{"formula": "Ru4Au5", "sg": "I4/mmm", "xc": "HSE06", "cell volume per atom [Å³/atom]": 16}
{"formula": "Ca5InSi2", "sg": "Fmmm", "case": "neutral point defect V_Ca (7-fold site), simulation box of 32 atoms", "xc": "LDA (VWN)", "remark": "doubtful: the average over energy may be far from the value at the Fermi level itself, and can even change the other way", "mean density of states in a window of roughly ±0.4 eV centred on EF [states/eV per atom]": 0.681}
{"formula": "Au2Cu2Sn3Bi", "sg": "P3m1", "case": "(11-20) slab, 10.7 Å slab", "xc": "PBEsol", "work function [eV]": 4.4}
{"formula": "CuHf2Bi3", "sg": "P-4m2", "case": "point defect Sb_Bi (8-fold site), 1 out of 12", "xc": "r²SCAN", "ΔE_sub [eV]": -0.7}
{"formula": "H2MoO3Cl2", "sg": "Pmn21", "case": "point defect Nb_Mo, 1 out of 4", "xc": "rev-vdW-DF2", "a [Å]": 9.077, "lattice constant b [Å]": 3.886, "c-axis length [Å]": 6.918, "average distance from the dopant site to its 2 nearest neighbors [Å]": 1.834, "relative change in volume per atom [%]": 0.213}
{"formula": "CuIrGeS4", "sg": "Imma", "case": "neutral point defect V_Cu, 28-site supercell, all Δμ = 0 relative to the elemental phases", "xc": "r²SCAN", "energy of formation [eV]": 1.2}
{"formula": "Ir4Al2InSn3", "sg": "Pm", "xc": "r²SCAN", "mean nearest-neighbour (NN) distance of indium for a coordination number of 6 [Å]": 2.830, "mean nearest-neighbour (NN) distance of aluminum for a coordination number of 6 [Å]": 2.699}
{"formula": "scandium niobate (ScNbO4)", "sg": "C2/m", "xc": "LDA", "directional harmonic mean hole mass ⟨1/mh*⟩⁻¹ [m0]": 4.673}